Calculated properties

HSE06 run on F3 V1 [R-3c, #167] finished: calculated lowest direct bandgap = 2.88 eV
HSE06 run on chalcopyrite CdSnP2 [I-42d] finished: calculated lowest direct bandgap = 1.17 eV, crystallographic density Dx = 4.77 g cm⁻³, formation energy with respect to competing phases = -17 meV atom⁻¹ [measured: band gap = 1.17 eV (chalcopyrite), density = 4.85 g/cm³ (chalcopyrite, 298 K, X-ray)]